Computed values

According to DFT (r2SCAN), 3R-CuInO$_{2}$ has a mean Bader charge on copper atoms of 0.57 e, a mean Bader charge on indium atoms of 1.96 e and a mean Bader charge on oxygen atoms of -1.27 e.

At the DFT (r2SCAN) level, intermetallic Ta$_{2}$Cr [No. 139] shows a volume scaling exponent of the magnetic moment of 6.15 and a hydrostatic bulk modulus of 210 GPa.